Simulation summary

At the PBE0 level, Sb2SSeTe (space group R3m) (-2.25% biaxial strain in the (0001) plane) (remark: doubtful: the step to a band edge, which was taken from another method's bands, may not hold here) shows a calculated smallest direct gap of 0.961 eV.